Calculated properties

cubic Ta2Ga2Cu3CaO12 (space group Pn-3), 300 K by DFT-r2SCAN → cutoff frequency for 50% of the phonon heat transport 63 1/cm, cutoff frequency for 90% of the phonon heat transport 155 1/cm
trigonal Ho2O2CN2 (space group P-3m1), 600 K by DFT-r2SCAN → cutoff frequency for 50% of the phonon heat transport 77 1/cm, cutoff frequency for 90% of the phonon heat transport 173 1/cm
LiZnPO4 (space group Pna21), at 600 K by DFT-r2SCAN → cutoff frequency for 50% of the phonon heat transport 48 1/cm, cutoff frequency for 90% of the phonon heat transport 91 1/cm
orthorhombic indium monosulfide (space group Pnnm), 300 K by DFT-r2SCAN → cutoff frequency for 50% of the phonon heat transport 31 1/cm, cutoff frequency for 90% of the phonon heat transport 84 1/cm
rhombohedral Mg3LaSb3 (space group R-3), 600 K by r2SCAN+rVV10 → cutoff frequency for 50% of the phonon heat transport 33 1/cm, cutoff frequency for 90% of the phonon heat transport 81 1/cm
trigonal Pb2NaRbAs2 (space group P3m1), 300 K by r2SCAN+rVV10 → cutoff frequency for 50% of the phonon heat transport 31 1/cm, cutoff frequency for 90% of the phonon heat transport 54 1/cm
tetragonal MnMgCu2S4 (space group I-42m), 300 K by DFT-r2SCAN → cutoff frequency for 50% of the phonon heat transport 44 1/cm, cutoff frequency for 90% of the phonon heat transport 91 1/cm
DyFeO3 (space group Pnma), at 600 K by r2SCAN+U → cutoff frequency for 50% of the phonon heat transport 62 1/cm, cutoff frequency for 90% of the phonon heat transport 271 1/cm
rhombohedral SnSc2MgO6 (space group R3), 600 K by DFT-r2SCAN → cutoff frequency for 50% of the phonon heat transport 74 1/cm, cutoff frequency for 90% of the phonon heat transport 222 1/cm
4H-barium ruthenate (space group P63/mmc), 600 K by DFT-r2SCAN → cutoff frequency for 50% of the phonon heat transport 65 1/cm, cutoff frequency for 90% of the phonon heat transport 249 1/cm
kesterite-type ZnCu2GeTe4, 300 K by r2SCAN+rVV10 → cutoff frequency for 50% of the phonon heat transport 33 1/cm, cutoff frequency for 90% of the phonon heat transport 74 1/cm
monoclinic Al2GaP3 (space group Cc), 600 K by DFT-r2SCAN → cutoff frequency for 50% of the phonon heat transport 61 1/cm, cutoff frequency for 90% of the phonon heat transport 168 1/cm